compound, symmetry, functional, result, expt.
ruthenium(VI) oxide (RuO₃), P-1, r2SCAN+rVV10, crystallographic density Dx 5.27 g/cc; formation energy with respect to competing phases 257 meV per atom; cohesive energy per atom 4.50 eV atom⁻¹, -
MgO₂V, C2/m, r2SCAN+U, crystallographic density Dx 4.59 g/cc; formation energy with respect to competing phases 44 meV per atom, -
VCrGe2, Pnma, r2SCAN meta-GGA, crystallographic density Dx 6.61 g/cc; formation energy with respect to competing phases 48 meV per atom; cohesive energy per atom 4.11 eV atom⁻¹; electronic DOS g(EF) 0.38 per eV per atom, -
MoAgAsS, R3m, r2SCAN+rVV10, crystallographic density Dx 7.23 g/cc; cohesive energy per atom 4.20 eV atom⁻¹, -
S₅TaTi₂, Cmcm, r2SCAN+rVV10, crystallographic density Dx 5.04 g/cc; formation energy with respect to competing phases 18 meV per atom; cohesive energy per atom 5.69 eV atom⁻¹; electronic DOS g(EF) 0.40 per eV per atom, -
Ga₂NSc₆, Fm-3m, r2SCAN meta-GGA, crystallographic density Dx 4.16 g/cc; cohesive energy per atom 4.68 eV atom⁻¹; electronic DOS g(EF) 0.88 per eV per atom, -
B₃Nb₂Rh₂, C2/m, r2SCAN meta-GGA, crystallographic density Dx 8.86 g/cc; formation energy with respect to competing phases 47 meV per atom; cohesive energy per atom 6.69 eV atom⁻¹; electronic DOS g(EF) 0.38 per eV per atom, -
RhS₄V, P2/m, r2SCAN+rVV10, crystallographic density Dx 4.54 g/cc; formation energy with respect to competing phases 47 meV per atom; cohesive energy per atom 4.63 eV atom⁻¹; electronic DOS g(EF) 0.22 per eV per atom, -
Ba₂BeO₅Sr₂, I-42m, r2SCAN meta-GGA, crystallographic density Dx 5.28 g/cc; formation energy with respect to competing phases 62 meV per atom; cohesive energy per atom 5.42 eV atom⁻¹, -
α-perfluoromethane, -, optB86b-vdW, crystallographic density Dx 2.24 g/cc; formation energy with respect to competing phases -1079 meV per atom, -
tetragonal barium dicarbide, I4/mmm, r2SCAN meta-GGA, crystallographic density Dx 3.86 g/cc; formation energy with respect to competing phases 51 meV per atom; cohesive energy per atom 5.84 eV atom⁻¹, density 3.9 g/cm³ (X-ray density)
O₄TiV₂, Cm, r2SCAN+U, crystallographic density Dx 4.58 g/cc; formation energy with respect to competing phases 45 meV per atom, -
(AsF3)(BF3), P21, r2SCAN+rVV10, crystallographic density Dx 2.88 g/cc; formation energy with respect to competing phases 14 meV per atom; cohesive energy per atom 4.48 eV atom⁻¹, -
HfNi₂Si₂Y, P-6m2, r2SCAN meta-GGA, crystallographic density Dx 7.49 g/cc; formation energy with respect to competing phases 4 meV per atom; cohesive energy per atom 5.73 eV atom⁻¹; electronic DOS g(EF) 0.41 per eV per atom, -
Au₂InSi₃Sn₂, P3m1, r2SCAN meta-GGA, crystallographic density Dx 7.55 g/cc; formation energy with respect to competing phases 76 meV per atom; cohesive energy per atom 3.76 eV atom⁻¹; electronic DOS g(EF) 0.24 per eV per atom, -
Hf₃O₂₀Th₇, P1, r2SCAN meta-GGA, crystallographic density Dx 9.81 g/cc; formation energy with respect to competing phases 56 meV per atom; cohesive energy per atom 7.93 eV atom⁻¹, -